DFT results

We ran r2SCAN meta-GGA on Mg4PdAgAu2 in R-3m and found that its formation enthalpy is -0.55 eV atom⁻¹.
We ran r2SCAN meta-GGA on La2Pt4ZnSi3 in P-4m2 and found that its Zn 3d orbital occupancy per atom is 9.9, its barycentre of the filled part of the Zn 3d band referenced to the Fermi energy is -7.62 eV, its Si 3p orbital occupancy per atom is 2.9 and its barycentre of the filled part of the Si 3p band referenced to the Fermi energy is -3.83 eV.
We ran r2SCAN meta-GGA on C15 LaMg2 in Fd-3m (remark: metallic, and in good metals electrons carry most of the heat) and found that its electronic heat conductivity λe at 300 K by the Wiedemann–Franz–Lorenz law is 14 W/m·K, its Pugh's ratio B/G is 1.71, its speed of sound (longitudinal) is 4.26 km/s, its transverse wave speed cT is 2.44 km/s, its average speed of sound is 2.71 km/s, its Debye temp. is 265 K and its minimum lattice thermal conductivity is 0.55 W/m·K.
We ran r2SCAN meta-GGA on SmPt2Si2 in P4/nmm and found that its minimum Pt–Si interatomic distance is 2.41 Å and its minimum Sm–Si interatomic distance is 3.20 Å.